Q: What does r²SCAN+rVV10 give for NiPo2 [P-3m1]?
A: The Ni-3d N(E_F) per eV per Ni atom is 0.52 and the Po-6p N(E_F) per eV per Po atom is 0.52.

Q: What does r2SCAN meta-GGA give for rhombohedral VCrAlC [R3m]?
A: The occupation n_3d per V atom is 3.9, the barycentre of the filled part of the V 3d band referenced to the Fermi energy is -2.57 eV, the occupation n_3d per Cr atom is 5.1, the barycentre of the filled part of the Cr 3d band referenced to the Fermi energy is -2.60 eV, the occupation n_3p per Al atom is 2.3 and the barycentre of the filled part of the Al 3p band referenced to the Fermi energy is -3.60 eV.

Task: estimate the r²SCAN shifted to the HSE06 gap result for orthorhombic CuPdScO₄ [Imma].
Answer: static refractive index n(0) 3.66, electronic contribution to the dielectric constant 13.4, refractive index n (λ = 589 nm) 3.22, long-wavelength Δn 0.873, birefringence (λ = 589 nm) 1.868 and lowest photon energy with direct absorption coefficient α_dir ≥ 1 μm⁻¹ 1.09 eV

Q: What does HSE06 hybrid DFT give for triclinic MgMo₃S₄ [P1̄]?
A: The calculated minimum vertical gap between the valence and conduction bands is 2.01 eV and the calculated band gap with SOC is 1.89 eV.

Q: What does r²SCAN+rVV10 give for hexagonal Ho₆MnTe₂ [P6̄2m]?
A: The total mag. moment w/o 4f contribution is 0.78 μB per formula unit, the μ₀M (excl. 4f moments) is 0.038 T and the percent spin polarization at the Fermi level excluding 4f moments is 9.

Q: What does r2SCAN meta-GGA give for monoclinic PdP₄ [P2₁/c]?
A: The interband contribution to ε_2 at 3 eV is 14 and the interband contribution to ε_2 at 5 eV is 12.

Q: What does r2SCAN meta-GGA give for tetragonal Sr₂IrCuN [P4/mmm]?
A: The electronic density of states at the Fermi level N(E_F) is 0.38 per eV per atom.

Q: What does r²SCAN+rVV10 give for C10H22N2O [C2/c]?
A: The magnitude of e²qQ/h at the N site is 4.68 MHz and the highest ν_NQR(N) is 3.66 MHz.

Q: What does r²SCAN+rVV10 shifted to the HSE06 gap give for tetragonal C₂HK₅N₄ [P4/ncc]?
A: The lowest photon energy with direct absorption coefficient α_dir ≥ 1 μm⁻¹ is 5.39 eV, the calculated blueshift of the absorption onset from the bandgap is 0.11 eV, the lowest photon energy with direct absorption coefficient α_dir ≥ 10 μm⁻¹ is 5.76 eV, the optical absorption coefficient for vertical transitions at a wavelength of 589 nm is 0.00 per μm and the limiting efficiency of a 0.5-micrometre-thick solar cell based on the direct absorption spectrum is 0.0 %.

Task: estimate the r²SCAN+U shifted to the HSE06 gap result for triplite-type Co₂(PO₄)F [C2/c].
Answer: n (E ∥ b, λ = 589 nm) 1.72, 589 nm refractive index along an indicatrix axis inclined at 10° to a 1.72 and refractive index (589 nm, 19° from c) 1.73

Task: estimate the r2SCAN meta-GGA result for Ag2PdRuF8 [P-1].
Answer: electron effective mass for density of states calculations 27 m₀, 300 K effective density of conduction-band states N_C 3.5e+21 cm^-3, E(next same-spin CB) − E(lowest CB) 0.19 eV, hole effective mass m_p* 9.8 m₀, valence-band density-of-states effective mass 13 m₀ and valence-band effective DOS at 300 K 1.1e+21 cm^-3

Task: estimate the r2SCAN meta-GGA result for orthorhombic Tb₆Ni₂Sn [Immm].
Answer: Re ε_r at 633 nm wavelength -2.2 and imaginary relative permittivity (2nk) at 633 nm 18

Q: What does r2SCAN meta-GGA give for cubic TiIrPdAl [F4̄3m]?
A: The electronic density of states at the Fermi level N(E_F) is 0.58 per eV per atom.

Task: estimate the r2SCAN meta-GGA result for orthorhombic MoNi₅Pt₆ [Immm].
Answer: worst-axis ρ_0λ 21.0 ×10⁻¹⁶ Ω m² and degree of transport spin polarisation 11 %

Q: What does HSE06 hybrid DFT give for tetragonal Rb₃GeF₇ [P4/mbm]?
A: The calculated band gap is 7.0 eV.

Q: What does r²SCAN shifted to the HSE06 gap give for monoclinic Ca₂GaGeN [P2₁/m]?
A: The calculated blueshift of the absorption onset from the bandgap is 1.23 eV, the lowest photon energy with direct absorption coefficient α_dir ≥ 10 μm⁻¹ is 1.71 eV, the optical absorption coefficient for vertical transitions at a wavelength of 589 nm is 38 per μm and the limiting efficiency of a 0.5-micrometre-thick solar cell based on the direct absorption spectrum is 3.5 %.

Q: What does r2SCAN meta-GGA give for Y2Ni2Cu [C2/c]?
A: The V/N is 18 Å³/atom.

Q: What does r2SCAN meta-GGA give for Sc3TiRh4 [P4/mmm]?
A: The dip position in the reflection spectrum is 480 nm and the reflectivity at the bottom of the spectral dip is 35 %.

Task: estimate the r2SCAN meta-GGA result for hexagonal Nb₂PtAl₃ [P6₃/mmc].
Answer: K_0 179 GPa

Task: estimate the r2SCAN meta-GGA result for orthorhombic calcium metasilicate [Imma].
Answer: effective mass of electrons 0.43 m₀

Task: estimate the r²SCAN + spin-orbit coupling result for monoclinic yttrium(III) sulfide [C2/c].
Answer: band gap E_g including spin-orbit coupling (r2SCAN) 2.13 eV
In the lab, Y2S3 (monoclinic, P21/m) shows a band gap of 2.58 eV.

Task: estimate the r2SCAN meta-GGA result for tetragonal Hf₃FeRh₂ [P4/mmm].
Answer: enthalpy of formation -0.7 eV atom⁻¹

Q: What does r2SCAN meta-GGA give for monoclinic EuZn₂Sn₂ [P2₁/m]?
A: The principal EFG component V_zz at the Eu site is 2.94 ×10²¹ V/m², the η of the EFG at Eu is 0.35, the magnitude of e²qQ/h at the Eu site is 64.1 MHz and the highest ν_NQR(Eu) is 18.8 MHz.

Task: estimate the r2SCAN meta-GGA result for monoclinic BiInO₄ [P2/c].
Answer: effective mass of electrons at an angle of 4° to the crystallographic a axis 0.13 m₀, electron effective mass at 4° from c* 0.15 m₀ and electron effective mass m_e* along the b direction 0.15 m₀

Q: What does r2SCAN meta-GGA give for orthorhombic BaCaNi₃Ge₂ [Pmma]?
A: The V/N is 20 Å³/atom.

Q: What does r2SCAN meta-GGA give for trigonal MgGeTeO₆ [P3̄1c]?
A: The electron effective mass for density of states calculations is 0.39 m₀, the 300 K effective density of conduction-band states N_C is 6.2e+18 cm^-3, the CB1–CB2 separation is 1.04 eV, the hole effective mass m_p* is 5.4 m₀, the valence-band density-of-states effective mass is 13 m₀ and the valence-band effective DOS at 300 K is 1.2e+21 cm^-3.

Task: estimate the r²SCAN+U result for tetragonal RbK₂Cu₂F₇ [I4/mmm].
Answer: enthalpy of formation -2.5 eV atom⁻¹

Task: estimate the r²SCAN+rVV10 result for tetragonal Ag₂BiSbTe₄ [I4̄m2].
Answer: average net Bader charge per Ag atom 0.24 e, average net Bader charge per Bi atom 0.73 e, average net Bader charge per Sb atom 0.51 e and average net Bader charge per Te atom -0.43 e

Q: What does r2SCAN meta-GGA give for orthorhombic Mn₄CoRu [Cmmm]?
A: The Mn-3d N(E_F) per eV per Mn atom is 0.30, the Co-3d N(E_F) per eV per Co atom is 0.57 and the Ru-4d N(E_F) per eV per Ru atom is 0.81.

Q: What does r2SCAN meta-GGA give for cubic VCrMnIr [F4̄3m]?
A: The bare Drude plasma energy is 3.27 eV, the first (lowest) plasmon energy is 14.28 eV, the solar absorptance of an opaque sample is 44 %, the fraction of daylight transmitted by a 10-nm-thick film is 13 % and the mean imaginary part of the interband dielectric function from 800 to 2500 nm is 27.

Task: estimate the r2SCAN meta-GGA result for monoclinic Li₃Cr₂PaSe₆ [C2/m].
Answer: enthalpy of formation -1.3 eV atom⁻¹

Task: estimate the r²SCAN+rVV10 result for Rb4DyHo3Se8 [R-3m].
Answer: enthalpy of formation -2.0 eV atom⁻¹